Crystal  System  Method  Remark  Result
low-cristobalite SiO2(101) carrying 4.9 Si-H moieties per nm²  reaction Si-H* + BuSH → Si-SBu* + H2 (BuSH = butanethiol), 1.63 nm² surface unit cell, gas-phase pressure of 10 Pa  transition-state theory on HSE06-D3(BJ)//r2SCAN+rVV10  r2SCAN+rVV10 missed its lab check on sticking probabilities  lg(r_net / s⁻¹) per site, competing pathways excluded, T = 150 °C -19.0; lg(r_net / s⁻¹) per site, competing pathways excluded, T = 250 °C -15.5; lg(r_net / s⁻¹) per site, competing pathways excluded, T = 350 °C -13.2; lg(r_net / s⁻¹) per site, competing pathways excluded, T = 450 °C -11.4
amorphous Si3N4 with 4.3 NH2 and 4.3 NH per 100 Å² of surface  reaction N-H* + WF6 → N-WF5* + HF at a full inhibitor layer of acetylacetone (enol) (bound by Hacac + NH2* → C5H7O2* + NH3; 3.4 per nm²), 1.16 nm² surface unit cell, gas-phase pressure of 10 Pa  transition-state theory on HSE06-D3(BJ)//r2SCAN+rVV10  not checked against measurements; a structure isn't fully relaxed; from a constrained structure, not a true saddle; its edge-sharing tetrahedra may be unusually reactive; one patch of a glass that a learned potential made; the final products' energy is unknown; the slab has a lower form; with estimated vibrations  lg(r_net / s⁻¹) per site, competing pathways excluded, T = 250 °C -34.4; lg(r_net / s⁻¹) per site, competing pathways excluded, T = 400 °C -26.5; lg(r_net / s⁻¹) per site, competing pathways excluded, T = 550 °C -21.5